First-principles data

* amorphous InGaZnO4, Ga atom (with a share of the trapped electrons; neighbours O at 1.92, 1.93 and 1.96 Å; nearest metal Zn at 2.49 Å; 1.6 Å from the defect) at an O vacancy holding one H (charge -1; as H on metal; the missing O was bonded to 2 Ga and 1 Zn; nearest metals Ga at 1.6 Å, Zn at 1.6 Å, Ga at 1.9 Å, Zn at 3.6 Å and Ga at 3.8 Å): r²SCAN (remark: a learned potential made the glass; metals trap two of the electrons, and in HSE06 such forms are almost never as stable as charge +1; includes a lasting rearrangement of the glass) increase in s-electron count within the atomic sphere relative to the same atom without the defect 0.12